Calculated properties

compound & space group & functional & mean distance from Zn to its 6 nearest neighbours [Å] \\
\hline
Zn2Sn2Se3Te & Cm & DFT-PBEsol & 2.891 \\